Calculated properties

r²SCAN run on PbAuCa (F-43m, cubic) finished: V/N = 28 Å3/atom
HSE run on InTeI (P3m1, trigonal) finished: calculated minimum vertical gap between the valence and conduction bands = 1.80 eV
r²SCAN run on MnLiTe2 (P3m1, trigonal) finished: mass density = 4.32 g/cc, ΔE vs. competing phases = 175 meV atom⁻¹, E_coh = 2.91 eV/atom, total DOS at the Fermi energy = 0.46 per eV per atom
r2SCAN+rVV10 run on Si3Br7 (R-3) finished: V/N = 30 Å3/atom